[DFT (r2SCAN)] orthorhombic Pd₄RuV₃ (space group Pmmm, #47): shear modulus = 65 GPa, Young's modulus = 175 GPa
[DFT (r2SCAN)] Mg2FeIr2 (space group C2/m): density = 10.19 g/cm³, energy above competing phases = 93 meV/atom, cohesive energy = 4.71 eV/atom, states at Fermi level = 0.66 per eV per atom
[r2SCAN+U] tetragonal CeNi₂O₄ (space group P4/nmm, #129): bulk modulus = 167 GPa
[hybrid DFT (HSE06)] Se2S7 (space group P31): computed band gap = 2.9 eV
[DFT (PBEsol)] tetragonal AgGa₂Zr₇ (space group P4/mmm, #123), neutral vacancy on the gallium sublattice, Ga-rich: formation energy = 3.6 eV
[DFT (r2SCAN)] Ba2CrS4 (space group P21/m): formation energy = -1.8 eV/atom
[DFT (r2SCAN)] rhombohedral O₁₂WY₆(0001) surface (space group R3̄, #148): surface energy = 0.9 J/m2
[r2SCAN+rVV10, against HSE06's band edges] orthorhombic Au₂K₂Te₄Ti (space group C222, #21), hydrogen interstitial defect: defect's deepest level, from the nearer band edge = 0.57 eV, defect's donor level, below the conduction-band bottom = 0.79 eV, defect's acceptor level, above the valence-band top = 0.57 eV, formation energy of interstitial H⁺ at the valence-band top = 1.40 eV